Calculated properties

## Ge3SnSi2N8 (Pm)
DFT (PBE) results
remark: doubtful: the cell and its end members may not have kept one structure
energy of mixing from Ge3Si3N8 and Ge3Sn3N8 in the P-6 structure: 57.74 meV/atom